diamond cubic Si (Fd-3m), Au on Si's site next to Bi on Si's site, charge -1, spin 1/2, about C1 symmetry, nucleus: Si with 4 Si at 2.32 to 2.36 Å, 6.08 Å from the atom with the most spin | r2SCAN on HSE06 geometries (remark: the isotropic part lacks core polarization) | ²⁹Si isotropic hyperfine coupling constant: -24.0 MHz | axial component b of the ²⁹Si hyperfine tensor (A∥ = a + 2b): -2.98 MHz